Simulation summary

crystal  symmetry  system  method  remark  ΔE_sub [eV]
RuAg2Zn5  C2/m, No. 12  magnesium atom occupying a zinc lattice site (MgZn) (next to 4 Ru and 8 Zn), 1/20 substitution  vdW-DF-cx  doubtful: it includes the strain energy of another functional's geometry  0.21
zirconium monosulfide  P4/nmm, No. 129  iridium atom occupying a zirconium lattice site (IrZr), 1/16 substitution  rMS-RPBEl  doubtful: it includes the strain energy of another functional's geometry  2.11
MgCo2P2  I4/mmm  Sr substituting for Mg, 1 in 5  PET-OMat-S (machine-learned potential)  -  -0.32
Pb6SSe3Te2  Pmm2  Ga substituting for Pb (site 1 of 6), 1 in 24  r2SCAN meta-GGA  doubtful  0.85